Simulation summary

diamond-cubic germanium, bismuth–vacancy pair (V(Ge)–Bi(Ge)), at the measured lattice, charge 0, spin 1/2, about Cs symmetry, nucleus: Ge with 4 Ge at 2.45 to 2.48 Å, 2.48 Å from the atom with the most spin, mean of 2 alike by r²SCAN on HSE06 geometries (remark: probably depends on the cell's size; sensitive to the k-mesh; rough, as it's sensitive to the k-mesh; the isotropic part lacks core polarization) -> isotropic component of the germanium-73 hyperfine tensor -7.45 MHz, anisotropic ⁷³Ge hyperfine coupling constant b (A∥ = a + 2b) -2.55 MHz
zinc blende GeSi, mercury atom occupying a silicon lattice site, an ordered alloy, charge -1, spin 1/2, about Cs symmetry, nucleus: Ge with 3 Si at 2.36 to 2.39 Å and 1 Hg at 2.51 Å, 4.1 Å from the atom with the most spin, mean of 2 alike by DD-PBE0 on HSE06 geometries (remark: sensitive to the k-mesh; the isotropic part lacks core polarization) -> isotropic component of the germanium-73 hyperfine tensor -2.64 MHz, anisotropic ⁷³Ge hyperfine coupling constant b (A∥ = a + 2b) -2.06 MHz
2H-aluminum nitride, vacancy–germanium complex (V(Al)–Ge(Al)), charge -1, spin 1/2, about Cs symmetry, nucleus: Ge with 4 N at 1.79 to 1.91 Å, part of the defect, 4.9 Å from the atom with the most spin by HSE (remark: the isotropic part lacks core polarization) -> isotropic component of the germanium-73 hyperfine tensor -0.04 MHz, anisotropic ⁷³Ge hyperfine coupling constant b (A∥ = a + 2b) -0.06 MHz
rutile germanium dioxide, vacancy–nitrogen complex (V(O)–N(O)), charge 0, spin 1/2, about C2v symmetry, nucleus: Ge with 6 O at 1.87 to 1.92 Å, 5.33 Å from the atom with the most spin, mean of 4 alike by PBEsol on HSE06 geometries (remark: this charge is never the stable one; the isotropic part lacks core polarization) -> isotropic component of the germanium-73 hyperfine tensor -16.4 MHz, anisotropic ⁷³Ge hyperfine coupling constant b (A∥ = a + 2b) -0.08 MHz